First-principles data

compound, symmetry, case, method, result
Hf2Nb, P-3m1, -, LDA, density of states within about 0.2 eV of the Fermi energy 1.010 states/eV per atom
SnSi4C5, P3m1, +3% uniaxial strain along [11-20], GFN1-xTB (tight binding), hole effective mass (harmonic mean over directions) 1.070 m_0; total energy per atom referenced to zero strain 10.80 meV/atom; applied uniaxial stress (σ > 0 for tension) 9.769 GPa
Ba2OCl2, Cmmm, -, PBEsol, me* 0.59 m_0
Ba4V2O7, P21/c, -, PBE+U, magnetic moment 0.00 Bohr magnetons per atom